compound & symmetry & case & functional & remark & result \\
\hline
the reaction IrF6* → IrF5* + F* on Ir(211) precovered with 3.7 Si per nm² & - & 1.09 nm² cell & RPBE//rev-vdW-DF2 & further bonds break past the saddle; the top lies below the separated reactants or products & apparent activation energy relative to the gas-phase reactant -2.83 eV \\
AlSb:C (F-43m, N_C = 5.4×10²⁰ cm⁻³, 3.12% of Sb sites) & - & neutral dopant repeated periodically, cell clamped at the dopant-free r2SCAN+rVV10 lattice, SO coupling ignored & TASK on r²SCAN geometries & not checked against measurements & rms hole–impurity matrix element times supercell volume at momentum transfer 0.51 Å⁻¹, 0.21 eV from the band edge 110 eV Å³ \\
the transition state of the gas-phase protolysis ReCl5 + H2O2 → Re(OOH)Cl4 + HCl & - & triplet path & ωB97X-D3(BJ) & - & length of the breaking Re–Cl bond 2.55 angstrom; breaking-bond Re-Cl MBO 0.53; length of the breaking H–O bond 1.35 angstrom; breaking-bond H-O MBO 0.28; r_Re–O (forming bond) 1.97 angstrom; Mayer bond order of the incipient Re···O bond 0.88 \\
AlSc & Pm$\bar{3}$m & unsupported nanowire of diameter 1.08 nm with its axis along [100], made, periodic Al$_{8}$Sc$_{8}$ cell of 16 atoms, current parallel to the wire, at 300 K & RPBE on rescaled r²SCAN geometries & not checked against measurements; functionals differ widely on its moments; its moments gain little, and may vanish with more k-points & Sharvin conductance at a Fermi-level offset of -0.2 eV 9.00 G₀; Sharvin conductance at a Fermi-level offset of -0.1 eV 6.43 G₀; Sharvin conductance at a Fermi-level offset of +0.1 eV 9.22 G₀; Sharvin conductance at a Fermi-level offset of +0.2 eV 7.77 G₀ \\
In-Ga-O in the amorphous phase (In:Ga at. ratio 1:1) & - & O atom (bonded to 3 In and 1 Ga; 3.30 Å from the defect) at an O vacancy (charge 0; the missing O was bonded to 1 In and 2 Ga; nearest metals Ga at 1.5 Å, In at 1.6 Å, Ga at 2.6 Å, Ga at 3.3 Å and In at 3.4 Å) & HSE06 on r²SCAN geometries & such values missed their lab check; a learned potential made the glass & C_Q(¹⁷O) -3.61 MHz \\
a 2-atom Sb cluster on Si(100)-(2×1), with one H on each dimer atom & - & unreacted with the surface & HSE06+D3(BJ)//r²SCAN+rVV10 & the same calculation in r2SCAN+rVV10 missed its lab check; rests on an intact structure that is metastable against reacting with the surface & relative energy of the upright or heaped isomer with respect to the flat-lying isomer -0.05 eV \\
*SiH$_{3}$N(CH$_{3}$)$_{2}$ decomposition to *N(CH$_{3}$)$_{2}$ + *SiH$_{3}$ over the Si-terminated (10$\bar{1}$2) facet of TaSi$_{2}$ already covered by 17.7 Ta adatoms per nm² & - & simulation cell of 1.53 nm² in the surface plane & harmonic transition-state theory on r²SCAN+rVV10//rev-vdW-DF2 & the same calculation in rev-vdW-DF2 missed its lab check on clean surfaces' barriers; an adsorbed state may be short-lived; it may split as it lands; the layer has a lower arrangement that the search missed; may be too fast, as any rise to the separated fragments isn't counted; further bonds break past the saddle & base-10 logarithm of the forward reaction rate constant in s⁻¹ at 200 °C 11.9; base-10 logarithm of the forward reaction rate constant in s⁻¹ at 300 °C 12.1; base-10 logarithm of the forward reaction rate constant in s⁻¹ at 400 °C 12.3 \\
Cu & Fm$\bar{3}$m & B atom adsorption on the (111) surface, unreconstructed vicinal (557), A steps (close-packed, square microfacet), 12.4 Å terraces, B in the hcp hollow at the step, one per 7.6 Å of step, bonded to 1 terrace and 2 step-edge Cu & PBEsol & not checked against measurements; on a coarse k-mesh; may be a saddle & energy relative to the most stable step site 1.09 eV \\
rutile TiO$_{2}$ & - & Tc-for-Ti substitution, charge 0, spin 3/2, about D2h symmetry, nucleus: Ti with 6 O at 1.93 to 2.00 Å, 2.98 Å from the atom with the most spin, mean of 2 alike & r²SCAN on HSE06 geometries & not checked against measurements & ⁴⁷Ti quadrupolar coupling constant -17.2 MHz \\
Al$_{3}$InAs$_{4}$ & P$\bar{4}$3m & Au-for-Al substitution, chemically ordered alloy & r2SCAN & this charge state isn't settled & Au–As nearest-neighbour bond length for charge +2 2.52 angstrom; off-center displacement of Au (charge state +2) 0.06 angstrom; Au–As nearest-neighbour bond length for charge 0 2.53 angstrom; off-center displacement of Au (charge state 0) 0.00 angstrom \\
zinc-blende GaAs & - & interstitial C, net magnetization 1 μB (q = +1), 2 μB (q = 0), metastable geometry for q = +1 & HISS & the spin is unsure; such values missed their lab check & vertical transition energy for radiative electron capture, initial charge state +1 1.27 eV; vertical absorption energy for exciting an electron from the defect at charge 0 to the conduction band 1.62 eV; vertical emission energy for radiative hole capture at charge state 0 0.10 eV; vertical valence-band-to-defect transition energy, initial charge +1 0.45 eV \\
OH-terminated α-cristobalite SiO$_{2}$(101) bearing 4.9 single Si–OH groups per square nanometer & - & O atom (in C5H15N2O3Sn; bonded to C and O) of the adsorbed product of the step O-SnMe(NMe2)2* + O3 → O-Sn(NMe2)2(OOOMe)* (earlier: SnMe(NMe2)3 binds at O-H and loses NMe2 as HNMe2), surface coverage 0.61 nm⁻² & r²SCAN on r²SCAN+rVV10 geometries & the product may have lower forms & Bader charge on O in the ground state -0.60 e; q$_{Bader}$(O) with the core hole (hole charge included) -0.35 e; ΔN$_{Bader}$ of the adsorbate (core-hole state minus ground state, overestimates charge transfer) 0.10 \\